DFT results

crystal & system & theory & remark & result \\
\hline
chlorinated rutile TiO2(110), with 2.6 terminal Cl and 2.6 bridging Cl per nm² & surface Ti atom (bonded to 5 O, and to F of the adsorbate; 2.2 Å below the adsorbate-free surface's top heavy atom) beside reacted F2 (split into 2 × F (on Ti)), coverage 0.87 × 10¹⁴ cm⁻² & HSE06 ΔSCF on r²SCAN+rVV10 geometries & its lab check passed, but had no case like this; the substrate's Ti line converged slowly; other products may be lower; less sure, as electrons probably drifted into a level that the hole pulls down; less sure for a transition metal in a compound & Ti 2p3/2 chemical shift referenced to the substrate's own Ti 2p3/2 line 0.43 eV \\
bare TiN(100) & surface Ti atom (bonded to 5 N, and to Si of the adsorbate; 0.1 Å below the adsorbate-free surface's top heavy atom) beside reacted SiBr4 (split into Br3Si (on Ti) and Br (on Ti)), coverage 0.86 per nm² & r²SCAN ΔSCF on r²SCAN+rVV10 geometries & its lab check passed, but had no case like this; other products may be lower & Ti 2p3/2 chemical shift referenced to the substrate's own Ti 2p3/2 line 0.06 eV; initial-state part of BE(Ti 2p3/2) − BE(substrate Ti 2p3/2) 0.06 eV; final-state term of ΔEB(Ti 2p3/2) relative to the substrate peak 0.00 eV \\
bare (001) surface of C54-TiSi2 & surface Ti atom (bonded to 8 Si, and to Se of the adsorbate; level with the adsorbate-free surface's top heavy atom) beside intact adsorbed H2Se, coverage 0.64 × 10¹⁴ cm⁻² & PBEsol ΔSCF on r²SCAN+rVV10 geometries & its lab check passed, but had no case like this; the thin slab distorts; the surface is metastable, as it has a lower form; at best metastable, as a reacted form is lower & Ti 2p3/2 chemical shift referenced to the substrate's own Ti 2p3/2 line 0.44 eV \\
bare monoclinic HfO2(001) & Ti atom (bonded to 4 Cl, and to O of the surface) of intact adsorbed TiCl4, coverage 0.95 per nm² & r²SCAN ΔSCF on r²SCAN+rVV10 geometries & not checked against measurements; the surface is metastable, as it has a lower form; at best metastable, as a reacted form is lower; less sure, as electrons probably drifted into a level that the hole pulls down; less sure for a transition metal in a compound & ΔBE(Ti 2p3/2) vs. gas-phase TiCl4 (reference Ti bonded to 4 Cl) -1.48 eV; core-hole screening part of the Ti 2p3/2 CLS relative to Ti coordinated to 4 Cl in an isolated TiCl4 molecule -1.43 eV \\